When Ca3Nb2O8 (space group C2/m) is calculated with PET-OMat-S (machine-learned potential), the highest Γ-point phonon frequency of the simulation cell is 861.4 cm⁻¹.

When Sc2CuAg2 (space group I4/mmm) is calculated with PET-OMat-S (machine-learned potential), the highest Γ-point phonon frequency of the simulation cell is 224.0 cm⁻¹.

When MgAl2F8 (space group C2/m) is calculated with HSE06+D3(BJ), the highest Γ-point phonon frequency of the simulation cell is 862.7 cm⁻¹.

When ordered SrIrSn₀.₅Si₀.₅ (space group P4mm, no. 99) is calculated with MACE-MPA-0 (machine-learned potential), the highest Γ-point phonon frequency of the simulation cell is 295.4 cm⁻¹.